Calculated properties

1. elementary step CH3CH2I* → CH3CHI* + H* on I-covered Ru(0001) with 4.9 preadsorbed I atoms per nm², slab area 1.02 × 10⁻¹⁴ cm² per cell: harmonic transition-state theory on r2SCAN+rVV10//rev-vdW-DF2 (remark: the same calculation in rev-vdW-DF2 missed its lab check on clean surfaces' barriers) log₁₀ of the forward rate constant k_f (s⁻¹) at 200 °C 3.1, log₁₀ of the forward rate constant k_f (s⁻¹) at 300 °C 4.7, log₁₀ of the forward rate constant k_f (s⁻¹) at 400 °C 5.9, log10(k_rev/s⁻¹) at 300 °C, per site at unit coverages 7.3
2. H2* dissociation to 2 H* on Ir(211) + 2.2 MeCp/nm², slab area 1.82 × 10⁻¹⁴ cm² per cell: harmonic transition-state theory on r2SCAN+rVV10//rev-vdW-DF2 (remark: the same calculation in rev-vdW-DF2 missed its lab check on clean surfaces' barriers; it may split as it lands; the barrier may be too high, as the path starts above the reactants' lowest state; the saddle is mainly another motion than the bond's breaking) log₁₀ of the forward rate constant k_f (s⁻¹) at 200 °C 7.2, log₁₀ of the forward rate constant k_f (s⁻¹) at 300 °C 8.0, log₁₀ of the forward rate constant k_f (s⁻¹) at 400 °C 8.6
3. reaction Rh(EtCp)(chd)* → Rh(chd)* + (EtCp)* on Rh(211) precovered with 7.9 NH per nm², 1.78 nm² cell, chd: 1,3-cyclohexadiene: harmonic transition-state theory on r2SCAN+rVV10//rev-vdW-DF2 (remark: the same calculation in rev-vdW-DF2 missed its lab check on clean surfaces' barriers; only an estimate, as no saddle converged; the slab's lower magnetic state isn't used; may be too fast, as any rise to the separated fragments isn't counted) log₁₀ of the forward rate constant k_f (s⁻¹) at 200 °C -3.1, log₁₀ of the forward rate constant k_f (s⁻¹) at 300 °C -0.5, log₁₀ of the forward rate constant k_f (s⁻¹) at 400 °C 1.3, log10(s_r) at 300 °C, with s_r the reactive sticking coefficient without blocking by the layer -6.6
4. Mo(CO)6* → Mo(CO)5* + CO* on Mo(321): harmonic transition-state theory on r2SCAN+rVV10//rev-vdW-DF2 (remark: the same calculation in rev-vdW-DF2 missed its lab check on barriers) log₁₀ of the forward rate constant k_f (s⁻¹) at 200 °C 12.7, log₁₀ of the forward rate constant k_f (s⁻¹) at 300 °C 12.7, log₁₀ of the forward rate constant k_f (s⁻¹) at 400 °C 12.7, log10(k_rev/s⁻¹) at 300 °C, per site at unit coverages 1.6